## a-In-Ga-O (cation ratio In:Ga = 1:1), O atom (neighbours Ga at 1.92 Å (which has 5 O), In at 2.11 Å (5 O), In at 2.23 Å (6 O), In at 2.40 Å (4 O); 2.73 Å from the defect) at an O vacancy (charge 0; the missing O was bonded to 2 In and 1 Ga; nearest metals Ga at 1.6 Å, In at 2.0 Å, In at 2.3 Å, In at 3.6 Å and In at 3.7 Å), 1 eV line broadening, absolute energy scale set by the measured peak of ZnO
LAK with a full core hole on r2SCAN geometries results
remark: such values missed their lab check; a learned potential made the glass
O K-edge absorption onset at a cross section of 0.25 Mb: 531.63 eV
E_centroid (O K-edge XAS, 528–548 eV): 538.34 eV
energy position of peak 1 of 2 in the O K-edge X-ray absorption near-edge structure: 534.5 eV
O K-edge photoabsorption peak location (no. 2 of 2): 540.3 eV